An O atom (bonded to 1 In and 2 Ga; 3.02 Å from the defect) at interstitial H (charge +1; as a hydroxyl; nearest metals Ga at 2.4 Å, Zn at 2.5 Å, In at 2.7 Å, Ga at 2.8 Å and In at 3.1 Å) in InGaZnO$_{4}$ in the amorphous state was studied in LAK on r²SCAN geometries (remark: such values missed their lab check; a learned potential made the glass), where its nuclear quadrupole coupling constant C_Q of ¹⁷O equals 4.97 MHz.
Within rev-vdW-DF2//r²SCAN+rVV10, AlCl3 on fluorinated cubic bixbyite In2O3(111) with F_br at 3.4 nm⁻² (coverage 0.56 per nm², intact) (remark: not checked against measurements; counts from the monomer, though the vapour can be largely dimers; a bond of the surface opens) is found to have an E$_{ads}$ (negative for stable adsorption) of -2.40 eV.
The reaction Br(g) → Br(surface) on initially bare NiAl(110), after adsorbing 4.3 Br per nm² (0.92 nm² cell) was studied in RPBE//r²SCAN+rVV10 (remark: r2SCAN+rVV10 missed its lab check), where its mean energy change of the reaction on going from zero to this coverage equals -2.35 eV.
EtOH adsorbed on Si(100)-(2×1), with one NH2 and one H on each dimer, and every NH2 on the same side of the row (coverage 0.85 per nm², intact) was studied in ωB97M-V//r²SCAN+rVV10 (remark: not checked against measurements), where its E$_{ads}$ (negative for stable adsorption) equals -0.63 eV.